DFT results

r2SCAN+rVV10 run on F-terminated α-Al2O3(0001) with a bridging F coverage of 15.3 nm⁻², surface Al atom (bonded to 2 F and 3 O, and to Si of the adsorbate; 0.7 Å below the adsorbate-free surface's top heavy atom) beside reacted SiH2 (turned into FH2Si (with F from the slab, on Al)), coverage 0.73 per nm² (remark: other products may be lower) finished: bond length Al-F = 1.78 Å, shortest bond length Al-O = 1.94 Å, longest bond length Al-O = 2.02 Å, bond length Al-Si (to the adsorbate) = 2.60 Å
r2SCAN+rVV10 run on gaseous fluorodimethylaluminium (AlMe2F), Al atom (bonded to F and 2 C), isolated molecule finished: bond length Al-F = 1.66 Å, bond length Al-C = 1.94 Å
r2SCAN+rVV10 run on AlN(0001) with 75% F coverage relative to the top-layer Al sites, surface Al atom (bonded to F and 3 N; 1.8 Å below the surface's top heavy atom; one of 6 alike) (remark: the slab has an unscreened polarization field) finished: bond length Al-F = 1.84 Å, shortest bond length Al-N = 1.85 Å, longest bond length Al-N = 1.91 Å